| Formula | Symmetry | Method | Bulk modulus [GPa] |
|---|---|---|---|
| Na2ThSb2 | P-3m1 | DFT (PBEsol) | 37 |
| Al3BN2P2 | P3m1 | MACE-MPA-0 (machine-learned potential) | 118 |
| BaCaSi | Pnma | DFT (PBEsol) | 34 |
| Na3GaP2O8 | C2/m | SevenNet-0+D3(BJ) (machine-learned potential) | 89 |
| YHf2N3 | I4/mmm | hybrid DFT (HSE06) | 242 |
| Au3NbTe4 | P-43m | DFT (LDA) | 35 |
| Tl2SBr3Cl3 | Fmm2 | LC-ωPBE | 14 |
| CsRbSe | F-43m | hybrid DFT (HSE06) | 14 |
| SrZn2O3 | Immm | DFT (PBEsol) | 131 |
| MgAs2S6 | C2/m | MACE-MPA-0 (machine-learned potential) | 16 |
| Pd5In | Cmmm | DFT (PBEsol) | 184 |
| AlB4As5 | R3m | PET-MAD-S 1.6 (machine-learned potential) | 109 |